{"formula": "elementary step Ni(CH2CHCH2)2(ads) + H(ads) → Ni(CH2CHCH2)(ads) + CH3CHCH2(ads) on NiSi(111) (Ni/Si termination) precovered with 2.6 H atoms/nm²", "case": "cell cross-section 1.16 nm^2", "xc": "harmonic transition-state theory on r2SCAN+rVV10//rev-vdW-DF2", "remark": "the same calculation in rev-vdW-DF2 missed its lab check on clean surfaces' barriers; the layer rearranges into a higher form than its reference, and a lower one may exist; may be too fast, as any rise to the separated fragments isn't counted", "log10(kf/s⁻¹) at 200 °C, per site at unit coverages": 6.7, "log10(kf/s⁻¹) at 300 °C, per site at unit coverages": 7.9, "log10(kf/s⁻¹) at 400 °C, per site at unit coverages": 8.8}